Simulation summary

1. VCo3Ni3 (P63/m), (10-10) surface, 11.4 Å film: SevenNet-l3i5 (machine-learned potential) surface energy σ 2.35 J m⁻²
2. Al2 Rh1 Ru1 (Fm3̄m), neutral missing rhodium atom, 32-atom supercell: AM05 DOS near EF (about ±0.4 eV) 0.396 states/eV per atom
3. pyrite-type tin dioxide, substitutional lithium on the tin site, on 1 of 16 sublattice sites: r2SCAN unit-cell parameter a 5.100 Å, mean dopant–neighbour distance over the 6 closest atoms 2.107 Å, relative variation of the volume per atom -0.020 %
4. F4 Mg1 Pd1, (010)-cut slab, t_film ≈ 13 Å, surface ∥ parent {110}_tet: HSE06 DOS near EF (about ±0.2 eV) 0.256 states/eV per atom
5. In2AlAs2Sb (Cm), (010) surface, 6.5 Å film: HSE12 IP 5.43 eV
6. Ag2 Cd1 S1 Si1 Te3 (P1): PBEsol ΔEf -0.18 eV per atom
7. Al3 Pd7 (C2/m), (110) surface plane, film thickness 11.6 Å: MACE-MPA-0 (machine-learned potential) surface energy σ 1.62 J m⁻²
8. SrIrNiZn (R3m): SevenNet-0 (machine-learned potential) (remark: without LO-TO splitting) highest phonon wavenumber at q = 0 (without LO–TO splitting) 227 1/cm
9. Fe1 O6 Sr2 Ta1 (P2₁/c), (010) surface plane, film thickness 8.4 Å: PBEsol (remark: not the ground state) total magnetic moment per atom 0.48 Bohr magnetons per atom
10. ordered Ga₀.₅Al₀.₅P (P2₁/m), (001) surface plane, film thickness 6.4 Å: HSE06 IP 6.10 eV
11. ordered In₀.₂₅Ga₀.₅Al₀.₂₅P (P3m1), neutral missing gallium atom (site 1 of 2), supercell size: 32 atoms, reference: pure elements: vdW-DF-C09 (remark: doubtful: it includes the strain energy of another functional's geometry) ΔEf 4.08 eV
12. Mo2 Ti3, (0001)-cut slab, roughly 9 Å in thickness, corresponding to a {111} face of the cubic parent: WC DOS near EF (about ±0.2 eV) 1.285 states/eV per atom
13. La1 Pd1 Sn1 (P31m), neutral palladium-on-tin antisite, 27-atom supercell: r2SCAN+SOC DOS near EF (about ±0.4 eV) 0.459 states/eV per atom
14. Au1 S2 Sb2 (P1̄), substitutional cadmium on the gold site, on 1 of 6 sublattice sites: HSE12s DOS near EF (about ±0.4 eV) 0.188 states/eV per atom
15. Fe2 Pt1 (Fd3̄m), substitutional iridium on the platinum site, on 1 of 8 sublattice sites: PBEsol DOS near EF (about ±0.4 eV) 0.933 states/eV per atom, spin polarization around the Fermi energy 7.65 %, maximum site-projected spin moment 2.240 Bohr magnetons
16. CaF2 (Fm-3m), Zn substituting for Ca, 1 in 8: r2SCAN ΔE_sub 5.59 eV